First-principles data

## La4PSe2S in I4/mmm
DFT (PBEsol) results
compression modulus: 81 GPa

## ScAl3As4S16 in I-4
DFT (PBEsol) results
volume per atom: 23.9 A^3/atom

## wurtzite gallium arsenide, Mo dopant on a Ga site, 1 of 18 replaced
BEEF-vdW results
remark: doubtful: it includes the strain energy of another functional's geometry
energy of substitution: 2.67 eV

## MgNiSi in Pnma, Cu substituting for Ni, 1 in 8
DFT-LDA results
density of states N(E) averaged over approximately EF ± 0.4 eV: 0.362 states/eV per atom

## BaYB12 in P4/mmm
optPBE-vdW results
density of states N(E) averaged over approximately EF ± 0.4 eV: 0.072 states/eV per atom

## calcium orthovanadate (Ca3V2O8) in C2/m, Sn dopant on a vanadium site, 1 of 8 replaced
r2SCAN+D3(BJ) results
cell spin magnetic moment: 1 Bohr magnetons
maximum spin magnetic moment on a single atom: 0.762 Bohr magnetons

## GeBiTe3 in P-1, neutral vacant Te site (6-fold site), supercell of 30 atoms
rVV10 results
mean radial shift ⟨Δr⟩ of the defect's first neighbours (negative if inward): 0.050 angstrom
largest host-atom relaxation distance: 0.167 angstrom

## ordered In0.5Al0.5As0.5Sb0.5 (100) in Pmn21, 6.5 Å thick film
PET-MAD-S 1.6 (machine-learned potential) results
surface energy γ: 0.58 J/m²

## Ga6P5Sb in P3m1, neutral vacant Ga site (site 5 of 6), supercell of 48 atoms
r2SCAN+rVV10 results
remark: doubtful: the moment doesn't fit the electron count, so bands are partly filled on this k-mesh
calculated widest gap in the density of states around EF: 0.309 eV
calculated energy gap between occupied and unoccupied states: 0.000 eV

## molybdenum phosphide (MoP) in I41md, (110) facet, 7.9 Å thick film
PET-MAD-S 1.6 (machine-learned potential) results
surface energy γ: 1.96 J/m²

## ordered Mg0.2Hg0.8S0.2Te0.8 (100) in I-4m2, 4.5 Å thick film
r2SCAN+D3(BJ)-ATM results
ionisation energy: 5.41 eV

## ScPt2Zn (100) in I-4m2, 3.8 Å thick film
HSE06 hybrid DFT results
calculated energy gap: 0.00 eV

## Bi2PoSe2 in R3m, two-dimensional crystal, 2L
r2SCAN+D3(BJ) results
me*: 0.09 m₀

## BaRuP in P4/nmm
DFT (PBEsol) results
density of states N(E) averaged over approximately EF ± 0.2 eV: 0.666 states/eV per atom
shear modulus (VRH average): 21.65 GPa
Hill Young's modulus EH: 54.40 GPa
stiffness matrix element C11: 130.0 GPa
stiffness matrix element C12: 37.53 GPa
stiffness matrix element C13: 12.62 GPa

## ScRh6P4 in P-6, Pt dopant on a Rh site (11-fold site), 1 of 18 replaced
r2SCAN meta-GGA results
remark: doubtful: the cells may differ in a second way, such as a distortion that only some of them made, so their differences needn't come from the stated change
cell parameter a: 6.956 angstrom
unit-cell edge length c: 3.711 angstrom
average distance from the impurity site to the 11 nearest atoms: 2.715 angstrom
volume change per atom: 0.789 %

## CrRh2Te4 (001) in C2/m, 17.8 Å thick film
r2SCAN meta-GGA results
remark: doubtful: it includes the strain energy of another functional's geometry
surface energy γ: 1.09 J/m²

## Y3Rh2Sn, (101)-oriented film, thickness t ≈ 10 Å (ordered-cell indices), Co substitution at the outermost Rh sites
mBEEF results
workfunction: 3.23 eV

## YRhZn2Cd2 in Imm2
r2SCAN meta-GGA results
remark: doubtful: the cell and its end members may not have kept one structure
energy of mixing ΔE_mix (reference states: YRhZn4 and YRhCd4, both in space group F-43m): 41.23 meV atom⁻¹

## NiCu7Zn4 in P-1, Pt dopant on a Cu site (next to 7 Cu, 2 Ni and 3 Zn), 1 of 14 replaced
HSE06 hybrid DFT results
density of states N(E) averaged over approximately EF ± 0.4 eV: 0.259 states/eV per atom

## Pt3Pd2Zn4 in P-3m1
HISS results
density of states N(E) averaged over approximately EF ± 0.2 eV: 0.203 states/eV per atom

## Zr2WCr3 in R-3m
PET-OMat-S (machine-learned potential) results
formation energy from the elements: -0.04 eV per atom

## Hg2ZnTe3 (010) in Cc, 13.5 Å thick film
r2SCAN+SOC results
remark: doubtful: it includes the strain energy of another functional's geometry
surface energy γ: 0.22 J/m²

## inverse perovskite La3InO, Cd dopant on an In site, 1 of 8 replaced
r2SCAN meta-GGA results
cell parameter a: 5.086 angstrom
average distance from the impurity site to the 12 nearest atoms: 3.602 angstrom
volume change per atom: 0.073 %

## Ta3WS6Te2 in P1
rVV10 results
cell parameter a: 3.366 angstrom
lattice parameter b: 5.900 angstrom
unit-cell edge length c: 13.60 angstrom

## CsAuSe2S (001) in C2/c, 10.6 Å thick film
DFT-LDA results
remark: doubtful: it includes the strain energy of another functional's geometry
surface energy γ: 0.16 J/m²

## In2AlTe4 in I-42m
DFT-LDA results
remark: doubtful: it includes the strain energy of another functional's geometry
formation energy from the elements: -0.24 eV per atom

## YNb2Ru3 in P4/mmm, (110) surface, 8.9 Å film
r2SCAN+SOC results
remark: doubtful: it includes the strain energy of another functional's geometry
surface energy γ: 1.95 J/m²

## Cs2AsF5 (100) in I4mm, 16.5 Å thick film
SevenNet-0+D3(BJ) (machine-learned potential) results
surface energy γ: 0.27 J/m²

## Hf2Sn3S4Se6 in P3m1, neutral vacant Hf site (next to 6 S), pure-element reservoirs, 45-atom supercell
rVV10 results
formation energy: 7.69 eV

## CaSn2Te3 in Immm, (100) surface, 11.2 Å film
HSE03 results
CBM depth below vacuum: 3.68 eV

## TiWN in I41md
r2SCAN+rVV10 results
density of states N(E) averaged over approximately EF ± 0.4 eV: 0.512 states/eV per atom

## Ag6GeSO8 in I41/amd, Hg dopant on an Ag site (5-fold site), 1 of 12 replaced
DFT-LDA results
calculated energy gap between occupied and unoccupied states: 0.000 eV